DFT results

Task: estimate the ωB97X-D3(BJ) result for the gas-phase ligand-exchange reaction GaHF2 + BH3 → GaH2F + BH2F.
Answer: Ga–F interatomic distance for the bond that reacts in the first reactant 1.74 angstrom, Mayer bond order in reactant 1 of the Ga–F bond involved in the reaction 1.01, Hirshfeld atomic charge on gallium in reactant 1 0.68 e, r(B-H) for the reacting bond of reactant 2 1.20 angstrom, Mayer bond order of the reacting B-H bond in the second reactant 0.98 and Hirshfeld partial charge on the B atom of the second reactant 0.18 e